fluorine-passivated Si(100)-2×1 surface with a single F on every dimer atom, surface Si atom (bonded to 3 Si, and to C of the adsorbate; 1.5 Å below the adsorbate-free surface's top heavy atom) beside reacted GaEt3 (split into C4H10FGa (with F from the slab, with no bond to the surface) and C2H5 (on Si)), surface concentration Γ = 0.85 nm⁻² | r²SCAN+rVV10 (remark: other products may be lower) | shortest Si-Si bond distance 2.36 Å | maximum Si–Si bond length 2.41 Å | surface–adsorbate Si–C bond length 1.89 Å
gas-phase reaction Ir(MeCp)(cod) → Ir(MeCp) + cod, cod: 1,5-cyclooctadiene | a collision-limit estimate on CCSD(T)//PBE0-D3(BJ) with Lindemann falloff (remark: not checked against measurements; the products need a change of spin) | decadic logarithm of the maximum rate coefficient in s⁻¹ at 300 °C in 100 Pa of N2 -24.7
Al(CH3)Br on Mo(111) | rev-vdW-DF2 | q_ads (Bader) -0.13 e | work-function difference between the surface with and without the adsorbate, one adsorbate per 1.2 nm² -0.03 eV | harmonic ν_max of the adsorbate 2965 cm^-1
bare Cu(111), Cl atom (bonded to 3 Cu of the surface; one of 3 alike) of reacted PCl3 (split into P (on Cu) and 3 × Cl (on Cu)), coverage 1.14 per nm² | PBEsol ΔSCF on r²SCAN+rVV10 geometries (remark: its lab check passed, but had no case like this; other products may be lower) | Cl 2p3/2 binding energy (referenced to the Fermi level, calibrated to one measured line) 198.33 eV
the gas-phase dissociative electron attachment e⁻ + ZnEt(NHMe) → Zn(NHMe)⁻ + C2H5 | r²SCAN-D4//ωB97X-D3(BJ) (remark: not checked against measurements) | minimum energy thermochemically required for the reaction at 0 K 1.54 eV
atomic Cl adsorbed on chlorinated rutile TiO2(110), with 2.6 terminal Cl and 2.6 bridging Cl per nm², at an adsorbate coverage of 0.87 per square nanometre | RPBE-D3//r²SCAN+rVV10 (remark: not checked against measurements; depends on the slab's thickness; a bond of the surface opens) | ΔE_ads (negative means binding) -0.99 eV | adsorption energy E_ads, with ½ E(Cl2) as the adsorbate reference 0.30 eV
Si2H6 on Ni-terminated delta-Ni2Si(100) (axes b < a < c) | rev-vdW-DF2 | change in zero-point vibrational energy (ZPVE) upon adsorption -0.04 eV | q_ads (Bader) 0.00 e | work-function difference between the surface with and without the adsorbate, one adsorbate per 1.05 nm² -0.13 eV | harmonic ν_max of the adsorbate 2121 cm^-1
amorphous SiO2 with 4.1×10¹⁴ OH/cm², bis(ethylcyclopentadienyl)ruthenium adsorbed on a full inhibitor layer of benzotriazole (bound by benzotriazole + OH* → C6H4N3* + H2O; 2.1 per nm²), 1.45 nm² supercell, gas pressure 10 Pa | transition-state theory on ωB97M-V//r²SCAN+rVV10 (remark: not checked against measurements; one patch of a glass that a learned potential made; the slab has a lower form; with estimated vibrations) | log10 θeq of the intact molecule at 250 °C, neglecting reactions -3.7
4H-SiC:Ge (P63mc, [Ge] = 1.3×10²¹ cm⁻³, 2.78% of C sites), neutral dopant in a periodic supercell, quasi-cubic site with 4 Si neighbors, undoped r2SCAN lattice parameters, 3m site symmetry, without SOC | TASK on r²SCAN geometries (remark: not checked against measurements; another form is close in energy, and other methods may prefer it; the valence band edge is ill-defined) | calculated mean energy of the lowest impurity band in the gap (above the valence band edge) 0.19 eV | calculated bottom of the lowest impurity band in the gap (above the valence band edge) -0.07 eV | calculated top of the lowest impurity band in the gap (above the valence band edge) 0.73 eV | filling of the lowest impurity band in the gap 100 % | share on Ge of the lowest impurity band in the gap 26 % | share on Ge's neighbors of the lowest impurity band in the gap 17 %
the gas-phase abstraction ZnCl2 + H → ZnCl + HCl | ωB97M-V//ωB97X-D3(BJ) | Eckart tunnelling correction κ for the highest-energy TS at 100 °C 1.4 | Eckart tunnelling correction κ for the highest-energy TS at 200 °C 1.2 | Eckart tunnelling correction κ for the highest-energy TS at 300 °C 1.2 | Eckart tunnelling correction κ for the highest-energy TS at 400 °C 1.1
IrSi thermal ALD (Ir(CH2CHCH2)3 → SiH3CH3 pulse sequence) on IrSi(011) (Si-terminated, b < a < c), doses: 10 Pa for 2 s then 100 Pa for 10 s, with 5 s purges | a mean-field microkinetic model on RPBE//rev-vdW-DF2 (worse than guessing on published processes) (remark: this model missed its lab check; growth from the precursor alone may be false; the model has no sink for the precursor's carbon, so any that stays limits growth; no growth of IrSi, with solid C favoured; that may be false, as this functional puts deposition too far uphill; not yet steady) | net Ir GPC at 100 °C 0.00 atoms/nm² | net Si GPC at 100 °C 0.011 atoms/nm² | net Ir GPC at 200 °C 0.00 atoms/nm² | net Si GPC at 200 °C 0.00 atoms/nm² | net Ir GPC at 300 °C 0.00 atoms/nm² | net Si GPC at 300 °C 0.00 atoms/nm²
gas-phase reaction LaCp3(py) → LaCp3 + pyridine, py: pyridine | a collision-limit estimate on ωB97M-V//PBE0-D3(BJ) (remark: not checked against measurements) | log10 of an upper bound on the high-pressure rate constant in s⁻¹ at 200 °C 9.1 | log10 of an upper bound on the high-pressure rate constant in s⁻¹ at 300 °C 10.7 | log10 of an upper bound on the high-pressure rate constant in s⁻¹ at 400 °C 11.9
bare (10-10) face of AlN, surface Al atom (bonded to 3 N, and to S of the adsorbate; level with the adsorbate-free surface's top heavy atom; Al-N 1.85 to 1.91 Å, Al-adsorbate S 2.39 Å) beside reacted EtSH (split into C2H5S (on Al) and H (on N)), surface concentration Γ = 1.08 nm⁻² | r²SCAN ΔSCF on r²SCAN+rVV10 geometries (remark: its lab check passed, but had no case like this; other products may be lower) | binding energy offset of the aluminum 2p3/2 photoemission peak from the substrate's own peak 0.91 eV | initial-state contribution to the Al 2p3/2 core-level shift relative to the substrate peak 0.90 eV | screening component of the substrate-referenced aluminum 2p3/2 binding-energy shift 0.01 eV
reaction intermediate of SiF4 + AlH(CH3)2 → SiHF3 + Al(CH3)2F (ligand exchange, gas phase), spin multiplicity 1, containing both the breaking and the forming bonds | ωB97X-D3(BJ) | length of the Si–F bond that is cleaved in the reaction 1.72 Å | bond order (Mayer) of the Si–F bond broken on going from reactants to products 0.72 | length of the Al–H bond that is cleaved in the reaction 1.71 Å | bond order (Mayer) of the Al–H bond broken on going from reactants to products 0.49 | d(Si–H) for the bond formed by the reaction 1.67 Å | Mayer bond order of the Si–H bond formed in the reaction 0.48
the gas-phase dissociation SnMe3(OSiH3) → SnMe2(OSiH3) + CH3 | B2GP-PLYP-D3(BJ)//ωB97X-D3(BJ) (remark: not checked against measurements) | bond dissociation energy (BDE) at 0 K 2.89 eV
a 2-atom Pt cluster on Ru(0001), lowest form found, unreacted with the surface | r²SCAN+rVV10 (remark: this method missed its lab check) | −E_form per atom of the adsorbed cluster, relative to isolated adatoms (positive = stable) 0.12 eV | energy cost of splitting off one atom as an isolated adatom 0.24 eV | per-atom energy with the bulk metal as zero 0.41 eV | average binding energy per atom of the supported cluster, free-atom reference (positive = bound) 5.70 eV
a-Si3N4 slab terminated by NH2 (4.3 nm⁻²) and NH (4.3 nm⁻²), reaction ethanedithiol → C2H5S2* + H* (by S-H scission, opening one of the surface's Si-N bonds; ethanedithiol = 1,2-ethanedithiol), 1.16 nm² supercell, gas pressure 10 Pa | transition-state theory on r²SCAN+rVV10 (remark: this method missed its lab check on sticking probabilities; a lower path may exist; its edge-sharing tetrahedra may be unusually reactive; one patch of a glass that a learned potential made; the slab has a lower form; with estimated vibrations) | log10 A (s⁻¹), reaction from the adsorbed state, 250 °C 11.0 | base-10 logarithm of the unimolecular rate constant from the adsorbed state in s⁻¹ at 250 °C 5.6
gas-phase dissociative electron attachment e⁻ + GaMe2(OH2) → GaMe(OH2)⁻ (as loosely held pieces) + CH3 | r²SCAN-D4//ωB97X-D3(BJ) (remark: not checked against measurements) | minimum energy thermochemically required for the reaction at 0 K 1.33 eV
an isolated pair of neutral Al and In atoms, lowest electronic state found, relative to the separate atoms | scalar-relativistic ωB97M-V (remark: not checked against measurements) | interatomic potential energy U(r) at r = 1.8 Å 3.990 eV | interatomic potential energy U(r) at r = 2 Å 1.118 eV | interatomic potential energy U(r) at r = 2.2 Å -0.283 eV | interatomic potential energy U(r) at r = 2.4 Å -0.882 eV
amorphous Al2O3 with 7.2×10¹⁴ OH/cm², reaction [C4H10O3P]* + Mo(PhEt)2 → [C4H10O3P]Mo(PhEt)* + PhEt (Mo(PhEt)2 = bis(ethylbenzene)molybdenum) at a full inhibitor layer of butylphosphonic acid (bound by BuPO3H2 + OH* → PC4H10O3* + H2O; 5.4 per nm²), less one molecule per cell,, in-plane cell area 1.11 nm² | optB88-vdW//r²SCAN+rVV10 (remark: not checked against measurements; one patch of a glass that a learned potential made; the reference layer relaxed to a lower form; the separated products may be too high; the slab has a lower form) | energy of the separated products relative to the separated reactants 2.03 eV
Si0.5Ge0.5(100)-(2×1), with one H on each dimer atom, after replacing 4.9 H per nm² by F, removal of one surface atom as SiF3(g), 1.23 nm² cell | HSE06//r²SCAN+rVV10 (remark: not checked against measurements; a rebuilt layer, which a real surface needn't reach; an upper bound; one random arrangement of the alloy) | lowest removal energy found among the sites, with any ligands supplied by the surface 2.85 eV
the reaction (Cp)* → CHCHCHCHCH* on W(110) | harmonic transition-state theory on RPBE//rev-vdW-DF2 | decadic logarithm of the forward rate coefficient in s⁻¹ at 200 °C 8.0 | decadic logarithm of the forward rate coefficient in s⁻¹ at 300 °C 8.8 | decadic logarithm of the forward rate coefficient in s⁻¹ at 400 °C 9.4 | log10 of the reverse rate constant in s⁻¹ at 300 °C 2.9
amorphous HfO2 with 6.7×10¹⁴ OH/cm², reaction [C4H9S]* + HfI4 → I* + [C4H9S]HfI3 at a full inhibitor layer of butanethiol (bound by BuSH + OH* → C4H9S* + H2O; 3.3 per nm²), less one molecule per cell,, 1.19 nm² supercell, gas pressure 10 Pa | transition-state theory on optB88-vdW//r²SCAN+rVV10 (remark: not checked against measurements; from a constrained structure, not a true saddle; in the adsorbed product the ligand only bridges to the surface; one patch of a glass that a learned potential made; with estimated vibrations) | log10 of the net turnover frequency in s⁻¹ at 150 °C, neglecting competing reactions -1.6 | log10 of the net turnover frequency in s⁻¹ at 250 °C, neglecting competing reactions 2.0 | log10 of the net turnover frequency in s⁻¹ at 350 °C, neglecting competing reactions 3.0
amorphous indium gallium zinc oxide with an atomic ratio of In:Ga:Zn = 4:2:3, O atom (bonded to 4 In; 2.84 Å from the defect) at interstitial H (charge +1; as a hydroxyl; nearest metals Zn at 2.2 Å, Zn at 2.6 Å, In at 2.6 Å, In at 2.7 Å and In at 2.8 Å) | LAK on r²SCAN geometries (remark: such values missed their lab check; a learned potential made the glass) | C_Q(¹⁷O) -1.85 MHz